DFT results

amorphous InGaZnO4 quenched at 3 K/ps, Ga atom (bonded to 4 O; 3.92 Å from the defect) at an O vacancy holding one H (charge +1; as H on metal; the missing O was bonded to 2 Ga and 1 Zn; nearest metals Ga at 1.7 Å, Zn at 1.8 Å, Ga at 2.1 Å, Zn at 3.6 Å and In at 3.6 Å) | LAK on r2SCAN geometries (remark: such values missed their lab check; a learned potential made the glass; includes a lasting rearrangement of the glass; the sign means little, as η is near 1) | ⁷¹Ga quadrupole coupling C_Q (eQV_zz/h): -24.5 MHz
amorphous InGaZnO_x (In/Ga/Zn molar ratio 1/2/1), Ga atom (neighbours O at 1.83, 1.85 and 1.89 Å; H at 1.61 Å; nearest metal Ga at 2.98 Å; 1.61 Å from the defect) at an O vacancy holding one H (charge +1; as H on metal; the missing O was bonded to 1 In, 2 Ga and 1 Zn; nearest metals Ga at 1.8 Å, In at 2.0 Å, Ga at 2.5 Å, Zn at 2.6 Å and Ga at 3.7 Å) | LAK on r2SCAN geometries (remark: such values missed their lab check; a learned potential made the glass) | ⁷¹Ga quadrupole coupling C_Q (eQV_zz/h): 16.6 MHz | η (EFG): 0.15
amorphous InGaO_x (In/Ga = 1/2), Ga atom (with a share of the trapped electrons; neighbours O at 1.87, 1.88 and 1.92 Å; nearest metal In at 2.54 Å; 1.44 Å from the defect) at an O vacancy (charge 0; the missing O was bonded to 1 In and 2 Ga; nearest metals Ga at 1.4 Å, Ga at 2.0 Å, In at 2.1 Å, Ga at 3.4 Å and Ga at 3.4 Å) | LAK on r2SCAN geometries (remark: such values missed their lab check; a learned potential made the glass) | ⁷¹Ga quadrupole coupling C_Q (eQV_zz/h): -17.3 MHz | η (EFG): 0.82
Ga2O3 in the amorphous phase, Ga atom (with a share of the trapped electrons; neighbours O at 1.87, 1.96 and 2.02 Å; nearest metal Ga at 2.63 Å; 1.26 Å from the defect) at an O vacancy (charge 0; the missing O was bonded to 2 Ga; nearest metals Ga at 1.3 Å, Ga at 1.6 Å, Ga at 3.0 Å, Ga at 3.5 Å and Ga at 3.7 Å) | HSE06 on r2SCAN geometries (remark: such values missed their lab check; a learned potential made the glass; includes a lasting rearrangement of the glass) | ⁷¹Ga quadrupole coupling C_Q (eQV_zz/h): -32.1 MHz | η (EFG): 0.64
amorphous In-Ga-Zn oxide (In:Ga:Zn = 1:4:1), Ga atom (bonded to 4 O; 1.72 Å from the defect) at an O vacancy (charge +2; the missing O was bonded to 1 In and 2 Ga; nearest metals Ga at 1.7 Å, Ga at 2.1 Å, In at 2.8 Å, Zn at 3.0 Å and Ga at 3.4 Å) | LAK on r2SCAN geometries (remark: such values missed their lab check; a learned potential made the glass) | ⁷¹Ga quadrupole coupling C_Q (eQV_zz/h): -15.5 MHz
amorphous InGaZnO_x (In/Ga/Zn molar ratio 2/2/1), Ga atom (bonded to 4 O; 3.51 Å from the defect) at interstitial H (charge -1; as H on metal; nearest metals In at 1.7 Å, In at 3.1 Å, In at 3.2 Å, Ga at 3.4 Å and Ga at 3.5 Å) | LAK on r2SCAN geometries (remark: such values missed their lab check; a learned potential made the glass; usually not the lowest form at this charge; includes a lasting rearrangement of the glass) | ⁷¹Ga quadrupole coupling C_Q (eQV_zz/h): -12.7 MHz
amorphous InGaZnO_x (In/Ga/Zn molar ratio 1/3/2), Ga atom (neighbours O at 1.90, 1.95, 1.98 and 2.03 Å; H at 1.69 Å; nearest metal Zn at 2.82 Å; 1.69 Å from the defect) at an O vacancy holding one H (charge -1; as H on metal; the missing O was bonded to 1 Ga and 3 Zn; nearest metals Ga at 1.6 Å, Zn at 1.6 Å, Ga at 2.0 Å, Ga at 3.2 Å and Ga at 3.3 Å) | LAK on r2SCAN geometries (remark: such values missed their lab check; a learned potential made the glass; it may ionize in a larger cell; metals trap two of the electrons, and in HSE06 such forms are almost never as stable as charge +1) | ⁷¹Ga quadrupole coupling C_Q (eQV_zz/h): -20.3 MHz | η (EFG): 0.77
amorphous GaZnO_x (Ga/Zn = 5/1), Ga atom (bonded to 4 O; 2.39 Å from the defect) at an O vacancy (charge +2; the missing O was bonded to 3 Ga and 1 Zn; nearest metals Ga at 1.9 Å, Zn at 2.4 Å, Ga at 2.4 Å, Ga at 2.5 Å and Ga at 3.2 Å) | r²SCAN (remark: such values missed their lab check; a learned potential made the glass) | ⁷¹Ga quadrupole coupling C_Q (eQV_zz/h): -13.4 MHz | η (EFG): 0.51
amorphous InGaZnO_x (In/Ga/Zn molar ratio 5/1/6), Ga atom (bonded to 4 O; 3.17 Å from the defect) at an O vacancy (charge +2; the missing O was bonded to 2 In and 2 Zn; nearest metals Zn at 1.9 Å, In at 2.2 Å, In at 2.3 Å, Zn at 2.6 Å and Ga at 3.2 Å) | LAK on r2SCAN geometries (remark: such values missed their lab check; a learned potential made the glass) | ⁷¹Ga quadrupole coupling C_Q (eQV_zz/h): 27.3 MHz
amorphous InGaZnO_x (In/Ga/Zn molar ratio 10/1/1), Ga atom (bonded to 5 O; to 4 O without the defect; 3.84 Å from the defect) at interstitial H (charge -1; as H on metal; nearest metals In at 1.8 Å, In at 2.1 Å, In at 2.8 Å, In at 2.8 Å and In at 2.8 Å) | HSE06 on r2SCAN geometries (remark: such values missed their lab check; a learned potential made the glass; usually not the lowest form at this charge) | ⁷¹Ga quadrupole coupling C_Q (eQV_zz/h): -13.4 MHz
amorphous InGaO_x (In/Ga = 1/5), Ga atom (bonded to 5 O; 2.67 Å from the defect) at an O vacancy holding two H (charge 0; as two H on metals; the missing O was bonded to 1 In and 3 Ga; nearest metals Ga at 2.1 Å, Ga at 2.1 Å, In at 2.3 Å, Ga at 2.8 Å and In at 3.5 Å) | LAK on r2SCAN geometries (remark: such values missed their lab check; a learned potential made the glass) | ⁷¹Ga quadrupole coupling C_Q (eQV_zz/h): -22.1 MHz
amorphous InGaZnO_x (In/Ga/Zn molar ratio 2/3/1), Ga atom (bonded to 5 O; 3.52 Å from the defect) at interstitial H (charge +1; as a hydroxyl; nearest metals Ga at 2.4 Å, In at 2.4 Å, Zn at 2.5 Å, Ga at 2.6 Å and Ga at 2.9 Å) | LAK on r2SCAN geometries (remark: such values missed their lab check; a learned potential made the glass; the sign means little, as η is near 1) | ⁷¹Ga quadrupole coupling C_Q (eQV_zz/h): -8.5 MHz
amorphous In-Ga-Zn oxide (In:Ga:Zn = 2:1:2), Ga atom (bonded to 4 O; to 5 O without the defect; 3.93 Å from the defect) at an O vacancy (charge 0; the missing O was bonded to 1 In and 2 Ga; nearest metals Ga at 1.2 Å, In at 1.9 Å, Ga at 2.1 Å, Ga at 3.3 Å and Zn at 3.4 Å) | r²SCAN (remark: such values missed their lab check; a learned potential made the glass; it may ionize in a larger cell) | ⁷¹Ga quadrupole coupling C_Q (eQV_zz/h): 22.3 MHz | η (EFG): 0.65
amorphous InGaO_x (In/Ga = 2/1), Ga atom (bonded to 4 O at 1.83 to 1.85 Å), quenched sample no. 1, free of defects | r2SCAN with semicore states (remark: such values missed their lab check; a learned potential made the glass) | ⁷¹Ga quadrupole coupling C_Q (eQV_zz/h): -10.3 MHz
amorphous Ga-Zn oxide (Ga:Zn = 2:1), Ga atom (bonded to 4 O at 1.79 to 1.89 Å), defect-free, quenched sample 2 | r2SCAN with semicore states (remark: such values missed their lab check; a learned potential made the glass) | ⁷¹Ga quadrupole coupling C_Q (eQV_zz/h): 17.1 MHz
amorphous InGaZnO_x (In/Ga/Zn molar ratio 3/1/2), Ga atom (bonded to 4 O; 2.62 Å from the defect) at an O vacancy (charge +2; the missing O was bonded to 1 In, 1 Ga and 2 Zn; nearest metals Zn at 2.0 Å, Zn at 2.3 Å, In at 2.6 Å, Ga at 2.6 Å and In at 3.3 Å) | HSE06 on r2SCAN geometries (remark: such values missed their lab check; a learned potential made the glass) | ⁷¹Ga quadrupole coupling C_Q (eQV_zz/h): 12.8 MHz
amorphous Ga-Zn oxide (Ga:Zn = 1:2), Ga atom (bonded to 4 O; 3.66 Å from the defect) at an O vacancy holding one H (charge +1; as H on metal; the missing O was bonded to 2 Ga and 2 Zn; nearest metals Ga at 1.7 Å, Zn at 2.5 Å, Zn at 2.7 Å, Zn at 3.4 Å and Ga at 3.6 Å) | LAK on r2SCAN geometries (remark: such values missed their lab check; a learned potential made the glass; includes a lasting rearrangement of the glass) | ⁷¹Ga quadrupole coupling C_Q (eQV_zz/h): 29.7 MHz
amorphous GaZnO_x (Ga/Zn = 1/1), Ga atom (bonded to 4 O at 1.83 to 1.86 Å), quenched sample no. 1, free of defects | r2SCAN with semicore states (remark: such values missed their lab check; a learned potential made the glass) | ⁷¹Ga quadrupole coupling C_Q (eQV_zz/h): 12.1 MHz
amorphous InGaZnO_x (In/Ga/Zn molar ratio 1/1/2), Ga atom (bonded to 4 O at 1.84 to 1.89 Å), quenched sample no. 5, free of defects | HSE06 on r2SCAN geometries (remark: such values missed their lab check; a learned potential made the glass) | ⁷¹Ga quadrupole coupling C_Q (eQV_zz/h): -9.2 MHz
amorphous InGaO_x (In/Ga = 1/1), Ga atom (neighbours O at 1.85, 1.89, 1.89 and 2.02 Å; H at 1.76 Å; nearest metal In at 2.91 Å; 1.76 Å from the defect) at interstitial H (charge -1; as H on metal; nearest metals Ga at 1.8 Å, In at 2.0 Å, In at 2.7 Å, In at 3.1 Å and In at 3.4 Å) | LAK on r2SCAN geometries (remark: such values missed their lab check; a learned potential made the glass; usually not the lowest form at this charge; includes a lasting rearrangement of the glass) | ⁷¹Ga quadrupole coupling C_Q (eQV_zz/h): -18.9 MHz | η (EFG): 0.33